Simulation summary

| formula | space group | system | method | remark | result |
|---|---|---|---|---|---|
| Cs2TlAs | P2_1/m | - | PET-OMat-S (machine-learned potential) | - | formation energy -0.33 eV per atom |
| In2GaP2Sb | Imm2 | (010) slab, 6.3 Å film | HSE06 | - | theoretical band gap 0.69 eV |
| TiTa4NbC6 | P3m1 | neutral C vacancy (site 1 of 6), 48-atom cell, from the pure elements | PET-MAD-S 1.6 (machine-learned potential) | - | formation energy 1.01 eV |
| TiMo6Al | C2/m | neutral C interstitial, 24-atom cell, from the pure elements | HSE06 | doubtful: it includes the strain energy of another functional's geometry | formation energy 0.06 eV |
| Ba3Ta2O7 | I4/mmm | Nb atom occupying a Ta lattice site, 1 in 4 | HSE06 | - | density of states within about 0.4 eV of the Fermi level 0.213 states/eV per atom |
| La6Ge2Te3S | P-1 | neutral La vacancy (next to 3 Ge and 3 Te), 36-atom cell | r2SCAN | - | mean outward shift of the defect site's first shell of neighbours 0.060 Å; largest shift of a host atom 0.155 Å |
| Sr5Cu2O8 | I4/mmm | neutral N interstitial, 45-atom cell | r2SCAN | - | largest shift of a host atom 0.508 Å |
| Cd7Se3Te4 | P1 | Br atom occupying a Te lattice site (site 2 of 4), 1 in 8 | optB88-vdW | doubtful: it includes the strain energy of another functional's geometry | substitution energy -0.16 eV |
| PtInF6 | P-1 | neutral H interstitial, 32-atom cell | PBEsol | - | largest shift of a host atom 1.046 Å |
| NbMo2CrN4 | P3m1 | F substituting for N (next to 6 Mo), 1 in 16 | PBEsol | - | substitution energy 1.45 eV |
| MgCdHgTe3 | P-4m2 | Mn atom occupying a Cd lattice site, 1 in 4 | r2SCAN | - | lattice constant a 4.619 Å; lattice constant c 19.41 Å; mean distance from the doped site to its 4 nearest neighbours 2.745 Å; change in volume per atom -0.929 % |
| Pt9CuZn2 | P4/mmm | - | rev-vdW-DF2 | - | density of states within about 0.4 eV of the Fermi level 0.781 states/eV per atom |
| K2NbCl2Br4 | C2/m | (001) slab, 11.8 Å film | r2SCAN | - | density of states within about 0.2 eV of the Fermi level 1.113 states/eV per atom |
| zinc oxide | Pbca | (100) slab, 8.2 Å film | optB88-vdW | doubtful: it includes the strain energy of another functional's geometry | surface energy 0.97 J/m² |
| Y2GaTe | R-3m | Sc atom occupying an Y lattice site, 1 in 14 | r2SCAN | - | lattice constant a 4.096 Å; lattice constant c 22.54 Å; mean distance from the doped site to its 6 nearest neighbours 2.906 Å; change in volume per atom -1.193 % |
| SrMgAu5 | I-4m2 | (100) slab, 7.1 Å film | rev-vdW-DF2 | doubtful: it includes the strain energy of another functional's geometry | surface energy 1.08 J/m² |